{"compound": "Ge2 Pd1 Pt3 Si2", "space_group": "Pm", "system": "on the lattice of Pt3NiGe2Si2", "method": "SCAN", "density of states within about 0.2 eV of the Fermi level [states/eV per atom]": 0.222}
{"compound": "Mn1 Ni1", "space_group": "R-3m", "method": "AM05", "density of states within about 0.2 eV of the Fermi level [states/eV per atom]": 1.711, "mean Fermi velocity [10⁵ m/s]": 2.718, "largest spin moment on one atom [μB]": 0.302}